crystal & symmetry & system & functional & electronic DOS in a window of about ±0.4 eV centered on the Fermi energy [states/eV per atom] \\
\hline
ordered Sc2AsSe0.5S0.5 & P2/m, monoclinic & neutral interstitial nitrogen (N_{i}), supercell size: 32 atoms & HSE06 & 0.296 \\
AgIrSc2 & Fm-3m, cubic & neutral silver-site vacancy (V_{Ag}), supercell size: 32 atoms & HISS & 0.442 \\